Computed values

Compound	Space group	System	Method	Remark	Result
SnWO5	Pmn21	-3% biaxial strain in the (001) plane	SevenNet-0 (machine-learned potential)	doubtful	E<sub>strained</sub> − E<sub>unstrained</sub> 26.93 meV per atom; average in-plane normal stress (+ tensile, − compressive) -10.14 GPa
Fe<sub>7</sub>Co	No. 229	-3% uniaxial deformation along [110]	GGA-PBE	doubtful	E<sub>strained</sub> − E<sub>unstrained</sub> 7.858 meV per atom
FeCoNi<sub>2</sub>	No. 25	(010) in-plane biaxial strain of +2.4%	PET-OMat-S (machine-learned potential)	-	E<sub>strained</sub> − E<sub>unstrained</sub> 8.509 meV per atom; average in-plane normal stress (+ tensile, − compressive) 4.851 GPa
Co<sub>3</sub>Ni<sub>2</sub>Si<sub>10</sub>	No. 12	+1% uniaxial deformation along [010]	GFN1-xTB (tight binding)	-	E<sub>strained</sub> − E<sub>unstrained</sub> 0.539 meV per atom; applied uniaxial stress (σ > 0 for tension) 1.048 GPa
NbPSe	Immm	+3% uniaxial strain along [010], other dimensions held	PET-MAD-S 1.6 (machine-learned potential)	-	E<sub>strained</sub> − E<sub>unstrained</sub> 5.925 meV per atom; applied uniaxial stress (σ > 0 for tension) 2.708 GPa
Au3PdCu4Sn4	Amm2	-2.25% uniaxial strain along [100], other dimensions held	GGA-PBEsol	doubtful	E<sub>strained</sub> − E<sub>unstrained</sub> 5.972 meV per atom
ordered Hf<sub>0.125</sub>Ti<sub>0.875</sub>Si	No. 6	-1.6% uniaxial deformation along [100]	PET-MAD-S 1.6 (machine-learned potential)	-	E<sub>strained</sub> − E<sub>unstrained</sub> 3.331 meV per atom; applied uniaxial stress (σ > 0 for tension) -4.433 GPa
Al<sub>3</sub>PAs<sub>2</sub>	No. 156	(0001) in-plane biaxial strain of -1.2%	PET-OMAD-S (machine-learned potential)	-	E<sub>strained</sub> − E<sub>unstrained</sub> 3.173 meV per atom; average in-plane normal stress (+ tensile, − compressive) -1.958 GPa
Sc<sub>5</sub>GaN<sub>6</sub>	No. 123	(001) in-plane biaxial strain of +1%	GGA-PBEsol	-	E<sub>strained</sub> − E<sub>unstrained</sub> 2.740 meV per atom; average in-plane normal stress (+ tensile, − compressive) 4.084 GPa
CdHgZn<sub>2</sub>Te<sub>4</sub>	No. 160	+2.25% biaxial strain in (0001), no Poisson relaxation	PET-OMAD-S (machine-learned potential)	-	E<sub>strained</sub> − E<sub>unstrained</sub> 9.279 meV per atom; average in-plane normal stress (+ tensile, − compressive) 2.011 GPa
MgSn2O5	Cmcm	+2% uniaxial strain along [010]	MACE-MPA-0+D3(BJ) (machine-learned potential)	-	E<sub>strained</sub> − E<sub>unstrained</sub> 3.048 meV per atom; applied uniaxial stress (σ > 0 for tension) 3.724 GPa
TiSiO<sub>4</sub>	No. 5	+1.5% uniaxial deformation along [001]	GGA-PBEsol	-	E<sub>strained</sub> − E<sub>unstrained</sub> 0.503 meV per atom; applied uniaxial stress (σ > 0 for tension) 0.567 GPa
LaYO<sub>3</sub>	No. 8	+2% biaxial strain in (001), no Poisson relaxation	DFT-LDA	-	E<sub>strained</sub> − E<sub>unstrained</sub> 11.56 meV per atom; average in-plane normal stress (+ tensile, − compressive) 6.365 GPa
ordered PbS<sub>0.75</sub>Se<sub>0.25</sub>	No. 65	(001) in-plane biaxial strain of -1.5%	HSE	doubtful: it includes the strain energy of another functional's geometry	E<sub>strained</sub> − E<sub>unstrained</sub> 0.100 meV per atom
Ta<sub>2</sub>NbAsO<sub>10</sub>	No. 38	(001) in-plane biaxial strain of -1.5%	PET-OMat-S+D3(BJ) (machine-learned potential)	-	E<sub>strained</sub> − E<sub>unstrained</sub> 3.887 meV per atom; average in-plane normal stress (+ tensile, − compressive) -2.580 GPa
monoclinic WTa₂CN₂	Pm	+2.4% biaxial strain parallel to (010)	PET-MAD-S 1.6 (machine-learned potential)	-	E<sub>strained</sub> − E<sub>unstrained</sub> 24.87 meV per atom; average in-plane normal stress (+ tensile, − compressive) 14.54 GPa